Computed values

When the (10-10) surface of CaNi2 (space group P63/mmc) (13.0 Å film) is calculated with HSE03, the density of states within about 0.2 eV of the Fermi energy is 0.639 states/eV per atom.
When the (100) surface of tetragonal HfNNb₂ (space group P4/nmm) (t_film = 9.7 Å) is calculated with LDA, the computed Eg is 0.0 eV.
When a neutral V_{S} center (site 3 of 3) in tetragonal S₇Y₈ (space group I4/mmm) (30-atom supercell) is calculated with r2SCAN, the computed occupied-unoccupied gap is 0.000 eV.
We ran LDA on Pt3Pd7 (space group C2/m) (remark: doubtful: it includes the strain energy of another functional's geometry) and found that its formation energy per atom is 0.0 eV atom⁻¹.
We ran HSE06 on monoclinic Al₂CaO₄ (space group P2₁/m) and found that its formation energy per atom is -3.2 eV atom⁻¹. In experiments on Al2CaO4 (P21/c), the formation enthalpy is -2327 kJ/mol (298 K).
When a sheet of CdI2 (space group R-3m) (1 layer) is calculated with r²SCAN+D3(BJ)-ATM, the cleavage energy Ecl is 0.2 J m⁻².
When the (010) surface of orthorhombic O₃SiZn (space group Pnc2) (t_film = 3.6 Å) is calculated with G0W0+BSE, the lowest direct exciton binding energy is 1.806 eV and the first bright exciton energy EX is 3.653 eV.
When a neutral Zn_{V} center in tetragonal CuVZn₆ (space group P4/mmm) (relative to the pure elements, supercell of 32 atoms) is calculated with optB88-vdW (remark: doubtful: it includes the strain energy of another functional's geometry), the E_form is 0.5 eV.
We ran PBEsol on an Y_{Sc} center in hexagonal LuO₃Sc (space group P6₃/mmc) (1/6 substitution) and found that its ΔE_sub is 0.4 eV.
We ran r2SCAN on Lu4Te3SO3 (space group C2) and found that its crystal density is 8.209 g/cm^3, its ⟨dNN⟩ is 2.426 angstrom, its a is 6.023 angstrom, its b-axis length is 13.19 angstrom, its c-axis lattice parameter is 6.024 angstrom and its conventional unit cell angle β is 100.6 deg.
When the (112̄0) surface of hexagonal CMo₂N₂Ta (space group P6̄m2) (t_film = 8.7 Å) is calculated with optB88-vdW (remark: doubtful: it includes the strain energy of another functional's geometry), the surface energy σ is 3.1 J m⁻².
We ran TM on a neutral Cu interstitial in TaVO5 (space group Pmc21) (28-atom cell) and found that its total spin moment per cell is 1 μ_B and its largest local spin magnetic moment μ_spin is 0.537 μ_B.